Simulation summary

formula & case & method & net magnetic moment μ [μ_B/atom] \\
\hline
AmOI & two-dimensional (2D) nanosheet & WC & 2.0 \\